[HISS] interstitial H near the interface of amorphous Al2O3 on amorphous InGa3Zn2O8, 3.0 Å into the amorphous InGa3Zn2O8 from interface 2, bonded to 1 O at charge +1, bonded to 1 Ga + 1 In at charge -1 (remark: one site in one model; a metastable level in HSE06; not converged with the cell's size; the same calculation in HSE06 missed its lab check): defect level (0/-1) above EV of a-InGa3Zn2O8 = 1.00 eV
[HISS] missing O atom near the interface of amorphous HfO2 with amorphous InGa3Zn2O8, 4.1 Å into the amorphous InGa3Zn2O8 from interface 1, at a site bonded to 1 Ga + 2 In (remark: one site in one model; one charge is only metastable; the glass itself may hold the carrier; a nearby site is lower; a lower structure may be missing; the same calculation in HSE06 missed its lab check): defect level (+2/+1) above EV of a-InGa3Zn2O8 = 3.87 eV